Computed values

| crystal | symmetry | functional | result |
|---|---|---|---|
| TiPd3Au4 | Immm | r²SCAN | absorption of a small sphere in water (400 to 700 nm) 12 μm²/μm³; absorption of a small sphere in water (700 to 1350 nm) 2.7 μm²/μm³ |
| CsKRhCl6 | P312 | r2SCAN+rVV10 shifted to the HSE06 gap | refractive index at long wavelengths 1.83; electronic permittivity 3.35; refractive index at 589 nm 2.15; birefringence at long wavelengths 0.020; birefringence at 589 nm 0.436; onset of direct absorption at 1 per μm 1.64 eV |
| Hf4Ga2CN | P-3m1 | r²SCAN | colour CIELAB (L*) 77; colour CIELAB (a*) 0.00; colour CIELAB (b*) 0.00; colour CIELAB (C*) 0.00 |
| CaLaFeO4 | C2221 | r2SCAN+U | distance to the next valence band of its spin 0.23 eV |
| Mn2FeIrP2 | Pmc21 | r²SCAN | electrons per atom (filled shells, P 3p) 3.8; band centre from the Fermi level (filled shells, P 3p) -5.82 eV |
| Hf4NiRu3 | Pmmm | r²SCAN | field gradient Vzz (Ni) -2.86 ×10²¹ V/m²; field gradient's asymmetry (Ni) 0.06; quadrupole coupling size (Ni) 11.2 MHz; highest NQR line (Ni) 5.61 MHz |
| La5Se5S | C2/m | r2SCAN+rVV10 | wavelength (dip in reflectance) 670 nm; reflectance (dip in reflectance) 8 % |
| CaPd3Si2 | P6/mmm | r²SCAN | mean Bader charge (Ca) 1.47 e; mean Bader charge (Pd) -0.76 e; mean Bader charge (Si) 0.41 e |